First-principles data

## intermetallic PtAg2 (10-11) in P-3m1, 11.4 Å thick film
HISS results
vacuum work function: 4.45 eV